Computed values

We ran transition-state theory on r²SCAN+rVV10 on the reaction GeH4(g) + H* → GeH3* + H2(g) (exchange with a surface group; the molecule's Ge atom gives one of its own H atoms to the leaving group, and takes the surface's) at a surface Si atom that is rebonded to a step on hydrogen-covered silicon (001)-2×1 surface containing rebonded SB steps (4.73 nm² supercell) (remark: not checked against measurements) and found that its decadic logarithm of the rate per available site in 1/s, from the gas phase over the barrier, at 1 Torr and 400 °C is -8.7, its decadic logarithm of the rate per available site in 1/s, from the gas phase over the barrier, at 1 Torr and 600 °C is -5.4, its decadic logarithm of the rate per available site in 1/s, from the gas phase over the barrier, at 1 Torr and 800 °C is -3.4, its decadic logarithm of the rate per available site in 1/s, from the gas phase over the barrier, at 1 Torr and 1000 °C is -1.9 and its log10 of the rate constant in s⁻¹ from the adsorbed state at 400 °C is -1.2.
When the etch step (*O)SiF3 + MeOH(g) → *OH + SiF3(OCH3)(g) (MeOH breaking the last Si-O back bond; once the site has reacted with 2 HF) on amorphous SiO2 with 4.1 OH per nm² (at the Si that starts bonded to F at 1.56, F at 1.57, F at 1.57 and O at 1.60 Å, whose 1.60 Å bond breaks, 1.45 nm² cell) is calculated with transition-state theory on r²SCAN+rVV10 (remark: this method missed its lab check on barriers; one patch of a glass that a learned potential made; one site of one small amorphous model; the surface is metastable, as it has a lower form), the log base 10 of the number of barrier crossings per second per open site from the gas at 25 °C and 1 Torr is -5.8, the log base 10 of the number of barrier crossings per second per open site from the gas at 250 °C and 1 Torr is -2.9, the log base 10 of the number of barrier crossings per second per open site from the gas at 600 °C and 1 Torr is -1.2, the log10 of the rate constant in s⁻¹ for reaction from the adsorbed state at 25 °C is -4.9, the log10 of the rate constant in s⁻¹ for reaction from the adsorbed state at 250 °C is 3.1 and the log10 of the rate constant in s⁻¹ for reaction from the adsorbed state at 600 °C is 7.3.
We ran transition-state theory on RPBE//r²SCAN+rVV10 on the etch step (*N)SiF3 + MeOH(g) → *NH + SiF3(OCH3)(g) (MeOH breaking the last Si-N back bond; once the site has reacted with 2 HF; the site also has a dative bond) on β-Si3N4(0001) slab capped with 6.0 NH2/nm² and 6.0 NH/nm² (cell area 1.50 nm²) (remark: r2SCAN+rVV10 missed its lab check on barriers; the reference surface relaxed to a lower form) and found that its log base 10 of the number of barrier crossings per second per open site from the gas at 25 °C and 1 Torr is -17.8, its log base 10 of the number of barrier crossings per second per open site from the gas at 250 °C and 1 Torr is -9.8 and its log base 10 of the number of barrier crossings per second per open site from the gas at 600 °C and 1 Torr is -5.4.
We ran transition-state theory on RPBE//r²SCAN+rVV10 on the reaction PH3(g) → PH2* + H* (dissociative adsorption; PH2 goes to the Ga atom and H to the As atom) at the two atoms of one dimer (bare Ga and bare As) on adsorbate-free GaAs(001) with the c(4×4)α structure (at the center dimer of a dimer block, 1.28 nm² supercell) (remark: r2SCAN+rVV10 missed its lab check on barriers) and found that its decadic logarithm of the rate per available site in 1/s, from the gas phase over the barrier, at 1 Torr and 400 °C is -5.6, its decadic logarithm of the rate per available site in 1/s, from the gas phase over the barrier, at 1 Torr and 550 °C is -4.0, its decadic logarithm of the rate per available site in 1/s, from the gas phase over the barrier, at 1 Torr and 700 °C is -3.0 and its log10 of the rate constant in s⁻¹ from the adsorbed state at 400 °C is 3.2.
We ran transition-state theory on r²SCAN+rVV10 on the etch step (*Ge)2(*GeH)SiH + HCl(g) → (*Ge)2SiHCl + *GeH2 (HCl breaking the Si-Ge dimer bond) on Si0.5Ge0.5(100)-(2×1) with its dimer atoms each bearing one H (Si site with initial d(Si–H) = 1.49 Å and d(Si–Ge) = 2.38, 2.39, 2.44 Å, 1.22 nm² supercell) (remark: this method missed its lab check on barriers; one random arrangement of the alloy) and found that its log10 of the rate in s⁻¹ at which a free site reacts over the barrier with the gas at 1 Torr, 25 °C is -16.4, its log10 of the rate in s⁻¹ at which a free site reacts over the barrier with the gas at 1 Torr, 250 °C is -8.0, its log10 of the rate in s⁻¹ at which a free site reacts over the barrier with the gas at 1 Torr, 600 °C is -3.4 and its log10 of the rate constant (s⁻¹) from the adsorbed state at 25 °C is -10.3.
We ran transition-state theory on ωB97M-V//r²SCAN+rVV10 on the reaction BH3(g) + H* → BH2* + H2(g) (exchange with a surface group; the two bonds swap partners) at a surface Si atom on hydrogen-covered silicon (001)-2×1 surface with a single subsurface carbon atom immediately under the reacting site (2.36 nm² supercell) (remark: not checked against measurements; a barrierless path may exist; a higher saddle may lie on the way; the saddle covers only a later part of the step; the saddle may be that of another motion) and found that its decadic logarithm of the rate per available site in 1/s, from the gas phase over the barrier, at 1 Torr and 400 °C is 4.6 and its decadic logarithm of the rate per available site in 1/s, from the gas phase over the barrier, at 1 Torr and 600 °C is 4.8.
When the reaction Si2H6(g) → SiH3* + SiH3* (dissociative adsorption; the two halves go to the two atoms of one dimer) at whichever two nearby dimer atoms give the lowest path (bare Ge and bare Ge) on clean Ge(001)-2×1 (2.56 nm² cell) is calculated with transition-state theory on r²SCAN+rVV10 (remark: this method missed its lab check on barriers; a lower path may exist), the decadic logarithm of the rate per available site in 1/s, from the gas phase over the barrier, at 1 Torr and 300 °C is -1.5, the decadic logarithm of the rate per available site in 1/s, from the gas phase over the barrier, at 1 Torr and 400 °C is -1.0, the decadic logarithm of the rate per available site in 1/s, from the gas phase over the barrier, at 1 Torr and 500 °C is -0.6, the log10 of the rate constant in s⁻¹ from the adsorbed state at 300 °C is 5.0, the log10 of the rate constant in s⁻¹ from the adsorbed state at 400 °C is 6.1 and the log10 of the rate constant in s⁻¹ from the adsorbed state at 500 °C is 7.0.